When ordered Sn0.25Si0.25Ge0.5 (space group P-4m2) is calculated with optB88-vdW, the enthalpy of formation is 0.07 eV per atom. When WSnS4 (space group P-3m1) is calculated with vdW-DF-cx, the enthalpy of formation is -0.64 eV per atom. We ran PBE on V6Mn2Co4C (space group Fd-3m) and found that its enthalpy of formation is -0.17 eV per atom. When Rb2CoSe2 (space group Ibam) is calculated with PBE (remark: not the ground state; doubtful: it includes the strain energy of another functional's geometry), the enthalpy of formation is -0.77 eV per atom. We ran WC on Zr3Co3GeSi2 (space group P-62m) (remark: doubtful: it includes the strain energy of another functional's geometry) and found that its enthalpy of formation is -0.78 eV per atom. When Zn5Sb (space group R32) is calculated with PET-OMAD-S (machine-learned potential), the enthalpy of formation is 0.10 eV per atom. When NiCu3Al4 (space group P4/mmm) is calculated with SCAN (remark: doubtful: it includes the strain energy of another functional's geometry), the enthalpy of formation is -0.43 eV per atom. We ran PBEsol on FeB-type titanium monosilicide (space group Pnma) and found that its enthalpy of formation is -0.85 eV per atom. In the lab, it shows a formation enthalpy of -39.2 kcal/mol (298 K). When TaCo6Ge6 (space group P6/mmm) is calculated with MACE-MPA-0 (machine-learned potential), the enthalpy of formation is -0.19 eV per atom. We ran PBE on Ge3Si (space group P3m1) and found that its enthalpy of formation is 0.03 eV per atom. When LaTi2AlO6 (space group Pmn21) is calculated with r2SCAN, the enthalpy of formation is -3.23 eV per atom. When HgPbSTe (space group R3m) is calculated with PBEsol, the enthalpy of formation is -0.22 eV per atom. We ran PBEsol on ordered W0.5Mo0.5Sb (space group P-6m2) (remark: doubtful: it includes the strain energy of another functional's geometry) and found that its enthalpy of formation is 0.43 eV per atom. We ran PET-OMat-S (machine-learned potential) on ZnSiS3 (space group R3c) and found that its enthalpy of formation is -0.38 eV per atom. When Fe2Pt (space group R32) is calculated with optB86b-vdW (remark: doubtful: it includes the strain energy of another functional's geometry), the enthalpy of formation is -0.02 eV per atom. When molybdenum monocarbide (MoC) (space group P6_3/mmc) is calculated with PBE, the enthalpy of formation is -0.04 eV per atom. As measured, MoC (simple hexagonal, P-6m2) has a formation enthalpy of -8.4 kJ/mol (298 K). When In3P2As (space group P3m1) is calculated with PBEsol+D3(BJ), the enthalpy of formation is -0.15 eV per atom. We ran PET-OMAD-S (machine-learned potential) on CsRbLi4Br6 (space group C2/m) and found that its enthalpy of formation is -1.73 eV per atom. When Ru2PtNiSi4 (space group Pm) is calculated with PBE, the enthalpy of formation is -0.63 eV per atom. When BiSbS3 (space group Cm) is calculated with PET-OMAD-S (machine-learned potential) (remark: doubtful: it includes the strain energy of another functional's geometry), the enthalpy of formation is -0.28 eV per atom. When zincblende Si0.5Ge0.5 (space group F-43m) is calculated with LAK (remark: doubtful: it includes the strain energy of another functional's geometry), the enthalpy of formation is 0.04 eV per atom. When Sr2ZrTiO6 (space group I4/m) is calculated with SevenNet-0 (machine-learned potential), the enthalpy of formation is -3.22 eV per atom. When Bi3SbSe3Te3 (space group R3m) is calculated with PBE+D3(BJ), the enthalpy of formation is -0.29 eV per atom. When Sr3Hf2ZrO9 (space group P-3m1) is calculated with SevenNet-0 (machine-learned potential), the enthalpy of formation is -3.34 eV per atom.